Calculated properties

crystal & space group & case & theory & remark & result \\
\hline
gas-phase dissociation S(NHMe)(NEtMe) → S(NEtMe) + NHMe & - & - & PBE0-D3(BJ)//ωB97X-D3(BJ) & not checked against measurements & bond dissociation energy at 0 K 2.16 eV \\
5-atom palladium nucleus on the surface of monolayer MoTe$_{2}$ & - & most stable three-dimensional or standing geometry & r2SCAN+rVV10 & - & shortest Pd-Pd distance within the cluster 2.59 Å; shortest distance to a surface Te atom 2.52 Å; net Bader charge on the cluster -0.77 e; net Hirshfeld spin moment on the cluster 0.0 μB; adhesion energy against the free cluster frozen in this shape (positive if bound) 6.88 eV \\
ordered Hf$_{0.5}$Zr$_{0.5}$O$_{2}$ & Pc, No. 7 & tantalum–aluminum defect pair (Ta$_{\mathrm{Hf}}$–Al$_{\mathrm{Hf}}$), polar orthorhombic phase, Hf and Zr in alternate (001) planes, charge -1, spin 1/2, about C1 symmetry, nucleus: Ta with 7 O at 1.97 to 2.34 Å, part of the defect and with the most spin & PBEsol on HSE06 geometries & - & net spin on the atom (in its Voronoi cell) 0.543 electrons \\
one Zr atom on free-standing monolayer 1H-MoTe2 with O in place of one Te of the upper face & - & - & RPBE on r2SCAN+rVV10 geometries & the same calculation in r2SCAN+rVV10 missed its lab check; at its deepest site the atom has taken the place of one Mo, which it pushed off & binding energy (at its deepest site, against the free atom, positive if bound) 5.46 eV; energy relative to an adatom on the pristine sheet (at its deepest site) -3.69 eV \\
beta-Ga$_{2}$O$_{3}$ & C2/m, No. 12 & fluorine–calcium defect pair (F$_{\mathrm{O}}$–Ca$_{\mathrm{Ga}}$), charge 0, on the O site with 3 Ga at 1.84 to 1.94 Å and the Ga site with 6 O at 1.94 to 2.07 Å, atom: O with 2 Ga at 1.79 to 1.80 Å and 1 Ca at 2.15 Å, 2.1 Å from the defect & r2SCAN ΔSCF & such values missed their lab check & core-level O 1s binding-energy shift (relative to the same site in the perfect crystal) -0.73 eV; core-level O 1s binding-energy shift (relative to the mean over O's sites in the perfect crystal) -0.61 eV; initial-state part of the O 1s shift (relative to the same site in the perfect crystal) -0.87 eV; final-state (screening) part of the O 1s shift (relative to the same site in the perfect crystal) 0.14 eV \\
Si0.5Ge0.5(100)-(2×1), with one Cl on each dimer atom & - & F atom (bonded to Si of the surface; F-surface Si 1.63 Å) of reacted F2 (split into 2 × F (on Si)), coverage 0.82 per nm² & PBEsol ΔSCF on r2SCAN+rVV10 geometries & not checked against measurements; one random arrangement of the alloy; other products may be lower & core-level F 1s binding-energy shift (relative to F bonded to F in gaseous F2) -5.45 eV \\
hexagonal GaN & P6$_{3}$mc, No. 186 & N PKA, B4 (wurtzite) structure, knock-on atom with 4 bonds to Ga, 192-atom box at 0 K, knock-on direction [-0.79 -0.21 1 -0.34], 40° from aiming at a first neighbour, Ga atom at forward distance 1.5 Å and lateral offset 1.2 Å, one simulation with 42.8 eV initial kinetic energy & r2SCAN molecular dynamics & - & distance of the struck atom from its site (at 2.32 fs) 0.56 Å; distance of the struck atom from its site (at 3.73 fs) 0.88 Å; distance of the struck atom from its site (at 5.2 fs) 1.18 Å; distance of the struck atom from its site (at 7.88 fs) 1.71 Å; distance of the struck atom from its site (at 11.75 fs) 2.45 Å; distance of the struck atom from its site (at 17.07 fs) 2.96 Å \\
amorphous InGaZnO$_{4}$ slab bearing 6.9 OH per square nanometer of surface & - & band of the bend of OH bonded to Ga and In (the lower in wavenumber of 2 such; one mode per cell) at the reacting site after the step O-H* + TiCl4 → O-TiCl3* + HCl, cell area 1.2 nm² & r2SCAN+rVV10 & such values missed their lab check in r2SCAN+rVV10; one small patch, and a learned potential made the glass; the product may have lower forms & harmonic wavenumber 588 cm-1; harmonic wavenumber with D in place of H 432 cm-1 \\
substitutional In on the Ru site in amorphous Ru$_{70}$Ta$_{30}$ & - & mean value over the sites sampled & PBEsol on r2SCAN geometries & not checked against measurements; a learned potential made the glass & substitution energy (against bulk In and bulk Ru) 0.87 eV \\
gaseous PH2(tBu) & - & name: (tert-butyl)phosphine & G0W0@ωB97X-D3(BJ)//ωB97X-D3(BJ) & - & binding energy of occupied level 1 (counted from the highest, with levels of like energy grouped) 9.4 eV; binding energy of occupied level 2 (counted from the highest, with levels of like energy grouped) 11.2 eV; binding energy of occupied level 3 (counted from the highest, with levels of like energy grouped) 12.1 eV; binding energy of occupied level 4 (counted from the highest, with levels of like energy grouped) 12.9 eV; binding energy of occupied level 5 (counted from the highest, with levels of like energy grouped) 13.3 eV; binding energy of occupied level 6 (counted from the highest, with levels of like energy grouped) 14.1 eV \\
In-Ga-Zn oxide (amorphous, 5:1:6 metal atomic ratio) & - & O atom (bonded to 1 Ga and 2 Zn; 3.08 Å from the defect) at interstitial H (charge +1; as a hydroxyl; nearest metals Zn at 2.4 Å, Ga at 2.5 Å, In at 2.7 Å, In at 2.7 Å and In at 3.0 Å) & LAK on r2SCAN geometries & such values missed their lab check; a learned potential made the glass; includes a lasting rearrangement of the glass & quadrupole coupling C_Q of ¹⁷O 4.27 MHz \\
baddeleyite (ZrO$_{2}$) & - & titanium–germanium defect pair (Ti$_{\mathrm{Zr}}$–Ge$_{\mathrm{Zr}}$), charge +1, spin 1/2, about C1 symmetry, nucleus: O with 3 Zr at 2.12 to 2.22 Å and 1 Ti at 2.37 Å, 2.51 Å from the atom with the most spin & DFT-HSE06 & a lower, rearranged state exists & principal ¹⁷O hyperfine value (smallest in size) -1.87 MHz; principal ¹⁷O hyperfine value (middle in size) -1.94 MHz; principal ¹⁷O hyperfine value (largest in size) -12.3 MHz; core-polarization part of the isotropic ¹⁷O hyperfine coupling 2.60 MHz \\